First-principles data

reaction Co(tmeda)Cl2* → Co(tmeda)Cl* + Cl* on Co/Si-terminated CoSi(100), tmeda: tetramethylethylenediamine
functional: rev-vdW-DF2
Co-Cl separation at the saddle point for the dissociating bond: 3.27 Å
absolute value of the transition-state imaginary frequency, frozen slab: 54 cm⁻¹
transition-state net Bader charge of the adsorbate: -0.88 e
ZPE correction to E_a,fwd: -0.01 eV